We ran optB88-vdW//rev-vdW-DF2 on the reaction Ru(Me-amd)2(CO)2* → Ru(CH3NC(CH3)NCH2)(Me-amd)(CO)2* + H* on Ru(10-15) precovered with 5.9 Al per nm² (1.69 nm² cell, Me-amd: N,N'-dimethylacetamidinate) (remark: the same calculation in rev-vdW-DF2 missed its lab check on clean surfaces' barriers) and found that its Ea from the adsorbed reactant is 0.83 eV and its apparent activation energy relative to the gas-phase reactant is -3.43 eV.